DFT results

When LaZnGa [No. 44] is calculated with r²SCAN, the formation energy is -0.6 eV per atom.
We ran r²SCAN on Mo [Im-3m] and found that its electrons' mean free path at 300 K is 13.25 nm.
We ran rigid-ion Morse (force field) on ordered Ge0.5Si0.5O2 [No. 65] (+1.6% biaxial strain in the (010) plane, other dimensions held) and found that its energy relative to the unstrained cell is 10.52 meV/atom and its mean in-plane stress, positive in tension is 11.42 GPa.
When Y2Sc2GaN5 [No. 71] (on the lattice of Y2Sc2InN5) is calculated with HSE, the mean distance to the nearest neighbour is 2.288 Å and the mean distance from the Ga site to its 6 nearest neighbours is 2.322 Å.
We ran r2SCAN+SOC on Mg5ZnSe2Te4 [No. 156] and found that its mean electron effective mass is 0.18 electron masses.
When SrGaAlTe4 [P4/nbm] (on the lattice of BaGaAlTe4) is calculated with r²SCAN (remark: without LO-TO splitting), the highest zone-center phonon frequency is 319 cm⁻¹.
We ran MACE-MPA-0 (machine-learned potential) on Pd5SiAs [No. 123] and found that its elastic constant C44 is 75.74 GPa, its Poisson's ratio (Hill average) is 0.344, its longitudinal speed of sound in a polycrystal is 4.915 km/s, its transverse speed of sound in a polycrystal is 2.400 km/s and its elastic Debye temperature is 321.5 K.
When NiCu2In [No. 123] is calculated with optB86b-vdW, the formation energy is 0.0 eV per atom.
When MoZnInF6 [No. 149] is calculated with HSE, the calculated band gap is 3.6 eV.
We ran r²SCAN on wurtzite BP [No. 186] (-1.6% uniaxial strain along [11-20]) and found that its calculated band gap is 1.0 eV. Measurements on unstrained BP (adamantine, F-43m) find a band gap of 2.0 eV (300 K).
When Sr3ZnN2O [P4/mmm] is calculated with PET-OMAD-S (machine-learned potential) (remark: without LO-TO splitting), the highest zone-center phonon frequency is 671 cm⁻¹.
We ran GGA-PBEsol on MnPtBr6 [No. 148] and found that its calculated band gap is 0.4 eV.
We ran r2SCAN+rVV10 on HgPb4S5 [No. 166] and found that its formation energy is -0.6 eV per atom.
We ran GGA-PBEsol on AlFeO3 [No. 38] (remark: not the ground state; doubtful) and found that its lowest optical phonon at the zone centre (negative if imaginary) is 110.3 cm⁻¹.
When WTi5N3 [P3m1] (on the lattice of WMo5N3) is calculated with r²SCAN, the mean distance to the nearest neighbour is 2.072 Å and the mean distance from the Ti site to its 3 nearest neighbours is 2.063 Å.
We ran HSE06+D3 on ClF [No. 14] (at 1.5 GPa) and found that its calculated smallest direct gap is 4.131 eV.